DFT results

Calculations on a Zn atom (bonded to 4 O; 3.14 Å from the defect) at interstitial H (charge -1; as H on metal; nearest metals Zn at 1.6 Å, Zn at 1.7 Å, Ga at 3.0 Å, In at 3.1 Å and Zn at 3.1 Å) in InGaZnO$_{4}$ (amorphous, low density, 5.24 g/cm³) with r2SCAN (remark: not checked against measurements; a learned potential made the glass; usually not the lowest form at this charge; includes a lasting rearrangement of the glass; without the cell's charged background, about 0.2 eV higher per unit of positive charge; with the core hole its sign may differ) yield a Zn 1s binding energy shift without final-state effects, relative to the Zn average in the defect-free film of -0.38 eV and a change in the atom's initial-state Zn 1s binding energy on introducing the defect of -0.07 eV.